DFT results

Crystal  Space group  System  Method  Mean lattice thermal conductivity in HSE06 at 300 K [W/(m K)]  Lattice thermal conductivity in its worst direction at 300 K by the Boltzmann equation in HSE06 [W/(m K)]  Ratio of the best direction's lattice thermal conductivity to the worst's at 300 K by the Boltzmann equation in HSE06  Mean width of the phonons, as a share of their frequency, at 300 K by the Boltzmann equation in HSE06 [%]  Share of the lattice thermal conductivity that is tunnelling between modes at 300 K by the Boltzmann equation in HSE06 [%]
MgB2O4  Pbcn  temperature: 300  Boltzmann equation in the hybrid HSE06  6.68  3.73  3.24  2.19  8.96